Simulation summary

With DFT-r2SCAN, we obtain for the WC-type ruthenium monoboride (11-21) surface a surface energy γ of 2.8 J m-2.
With r2SCAN+rVV10, we obtain for the (0001) face of strontium calcium copper silicide SrCaCuSi (space group R3m) a surface energy γ of 0.4 J m-2.
Calculations on the (211) face of rhodium gallium germanide Rh3Ga3Ge4 (space group Im-3m) with DFT-r2SCAN yield a surface energy γ of 1.2 J m-2.
Calculations on the (001) surface of Mg6Cd2SeS7 (space group I4/mmm) with DFT-r2SCAN yield a surface energy γ of 0.4 J m-2.